Computed values

According to rev-vdW-DF2, Mo(cyclo[C(CH2CH2)CHCHCHCH])(EtCp) adsorbed on Mo(110) (remark: this method missed its lab check) has a formation energy (reference species: Mo(s), CH4(g), H2(g)) of 10.41 eV.